{"formula": "GeSc2Te4", "sg": "No. 67", "xc": "GGA-PBEsol", "remark": "doubtful: it includes the strain energy of another functional's geometry", "ΔE relative to the I-4m2 configuration [meV atom⁻¹]": 8.359}